First-principles data

- surface reaction CH3CC_ads → CH2CC_ads + H_ads on single-crystal Ru(10-11): optB88-vdW//rev-vdW-DF2 (remark: the same calculation in rev-vdW-DF2 missed its lab check) activation barrier from the adsorbed reactant 0.76 eV